First-principles data

crystal, symmetry, case, functional, result
Mg3BeS2Se2, R3m, -0.75% isotropic strain within the (10-10) plane, HSE, theoretical smallest direct gap 3.555 eV; hole effective mass (harmonic mean over directions) 0.633 m_0; total energy per atom referenced to zero strain 0.702 meV atom⁻¹; average in-plane stress (σxx + σyy)/2 (tensile > 0) -0.647 GPa
K2GeF6, P-3m1, +2.4% biaxial strain in the (0001) plane, HSE06@PBE, theoretical smallest direct gap 8.345 eV